Calculated properties

Within PBEsol ΔSCF on r²SCAN geometries, a missing Te atom in cubic cadmium telluride (charge +2, atom: Te with 4 Cd at 2.76 to 2.88 Å, 4.7 Å from the defect) (remark: such values missed their lab check, which had only other elements) is found to have a Te 3d core-level shift relative to the perfect crystal of 0.55 eV.